Computed values

Compound; Symmetry; Functional; Average electron effective mass [m₀]
rhombohedral AuSr₂O₂Cl; R3̄m; PBEsol; 0.60
trigonal InBaO₆I; P312; LDA; 0.49